Computed values

1. gaseous SeCl(NMe2), name: chloro(dimethylamido)selenium: ωB97M-V//ωB97X-D3(BJ) Se 4p share of the orbital emptied by vertical ionization 78 %, Cl 3p share of the orbital emptied by vertical ionization 18 %, root-mean-square radius of the orbital emptied by vertical ionization 1.7 Å
2. gaseous SeHCl, name: chlorohydridoselenium: ωB97M-V//ωB97X-D3(BJ) Se 4p share of the orbital emptied by vertical ionization 79 %, Cl 3p share of the orbital emptied by vertical ionization 20 %, root-mean-square radius of the orbital emptied by vertical ionization 1.6 Å